{"compound": "Z phase (NbCrN)", "system": "(001) biaxial strain, ε = -1.5%", "method": "PET-MAD-S 1.6 (machine-learned potential)", "wavenumber of the lowest-lying optical phonon at the Brillouin zone centre (negative if imaginary) [cm^-1]": 140.8}
{"compound": "ordered Hf0.5Ti0.5Si", "space_group": "P2_1/m, no. 11", "system": "(100) biaxial strain, ε = +3%", "method": "PBEsol", "electronic DOS in a window of about ±0.2 eV centered on the Fermi energy [states/eV per atom]": 0.302, "elastic strain energy [meV per atom]": 27.07, "average of the two in-plane principal stresses (tension taken as positive) [GPa]": 8.527}
{"compound": "WO3", "space_group": "Pm-3m", "system": "-1% biaxial strain in the (001) plane", "method": "r²SCAN", "wavenumber of the lowest-lying optical phonon at the Brillouin zone centre (negative if imaginary) [cm^-1]": -299.6}
{"compound": "Sc2InN3", "space_group": "I4/mmm", "method": "PET-OMAD-S (machine-learned potential)", "ΔH_f [eV/atom]": -1.30}
{"compound": "ordered W0.8Mo0.2N", "space_group": "P-6m2, no. 187", "system": "+2% uniaxial deformation along [0001]", "method": "revPBE", "electronic DOS in a window of about ±0.2 eV centered on the Fermi energy [states/eV per atom]": 0.574}
{"compound": "SnSSe", "space_group": "Cc, no. 9", "method": "r²SCAN", "conduction-band effective mass [m₀]": 0.32}
{"compound": "HfZrMoN3", "space_group": "P3m1", "method": "PET-OMat-S (machine-learned potential)", "Hill shear modulus [GPa]": 89.73, "E_Hill [GPa]": 240.1, "second-order elastic constant C11 [GPa]": 336.9, "second-order elastic constant C12 [GPa]": 205.2, "second-order elastic constant C13 [GPa]": 185.3, "second-order elastic constant C33 [GPa]": 402.1}
{"compound": "β-silicon nitride", "system": "[1-100]–[11-20] shear strain: +3%", "method": "PBE", "average distance from each atom to its closest neighbor [Å]": 1.743, "smallest first-neighbour distance of nitrogen [Å]": 1.738, "largest N–ligand distance in the first coordination shell [Å]": 1.754}
{"compound": "boron suboxide (B6O)", "space_group": "R-3m, no. 166", "system": "-0.8% uniaxial deformation along [1-100]", "method": "r2SCAN+rVV10", "remark": "doubtful", "hole eff. mass (directional harmonic avg.) [m₀]": 0.513}
{"compound": "Zr2CN", "space_group": "C2/m", "system": "-2.4% uniaxial strain along [010]", "method": "LDA", "largest C–ligand distance in the first coordination shell [Å]": 2.335, "mean ε_trans [%]": 0.557}
{"compound": "PtPd3Ge2Si2", "space_group": "Pm, no. 6", "system": "at 6 GPa", "method": "PET-OMAD-S (machine-learned potential)", "average volume per atom [Å^3/atom]": 14.7}
{"compound": "MgCdZnO3", "space_group": "P3m1, no. 156", "system": "+0.75% uniaxial deformation along [1-100]", "method": "CHGNet 0.3.0 (machine-learned potential)", "remark": "without LO-TO splitting", "top zone-centre optical mode [cm^-1]": 519}
{"compound": "TaSbO5", "space_group": "I4mm, no. 107", "method": "HSE06@PBE", "calculated VBM–CBM gap [eV]": 3.90}
{"compound": "TaVSe5", "space_group": "I4mm", "method": "r²SCAN", "electronic DOS in a window of about ±0.2 eV centered on the Fermi energy [states/eV per atom]": 0.623}
{"compound": "Sn3SeTe2", "space_group": "P-3m1", "system": "-1.2% biaxial strain in the (0001) plane", "method": "PBEsol", "remark": "without LO-TO splitting", "top zone-centre optical mode [cm^-1]": 145}
{"compound": "SnGe2O6", "space_group": "C222, no. 21", "method": "PBE", "remark": "doubtful", "hole eff. mass (directional harmonic avg.) [m₀]": 3.917}